We ran r2SCAN on the (100) surface of Ni3Rh8 in C2/m and found that its E_vac − EF is 4.73 eV.